{"compound": "ZrTiTe3", "space_group": "R-3", "method": "r2SCAN", "remark": "the magnetic order is undecided", "magnetic moment [μB per atom]": 0.0}
{"compound": "ordered Sn0.8Si0.2Te", "space_group": "#1", "method": "r²SCAN+rVV10", "bulk modulus K [GPa]": 34}
{"compound": "NaCaN", "space_group": "Pnma", "method": "HSE06", "computed minimum vertical gap between the valence and conduction bands [eV]": 1.95}
{"compound": "IrRh6RuV", "space_group": "#42", "method": "r2SCAN", "ratio of the second-largest to the largest principal plasma energy": 0.86, "integrated solar absorptance A_sol of an optically flat surface [%]": 21, "visible light transmittance of a film 10 nm thick [%]": 8, "plasmonic quality factor −ε1/ε2 at 633 nm": 0.76, "reflectivity at 633 nm [%]": 78, "reflectivity difference ΔR between polarisations at λ = 633 nm [points]": 0}